[r2SCAN meta-GGA] Ga6AlN7 (R3m): min. optical phonon freq. at Γ (imag. as negative) = 69.33 cm⁻¹, mean κ_lat (T = 300 K) = 128.6 W/(m·K), κ_L (⊥ c, 300 K) = 146.3 W/(m·K), lattice thermal conductivity in the c direction at 300 K = 93.05 W/(m·K), directionally averaged lattice thermal conductivity at 300 K without isotope scattering = 150.8 W/(m·K)